Calculated properties

crystal	space group	system	method	result
Cu2STe	P4mm	sheet, 1 layer	PBE+D3(BJ)	formation energy from the elements 0.07 eV/atom
W2Mo2Te5SSe2	Cm	neutral F interstitial, 24-atom cell	r2SCAN+rVV10	maximum displacement of a host atom from its unrelaxed position 0.112 angstrom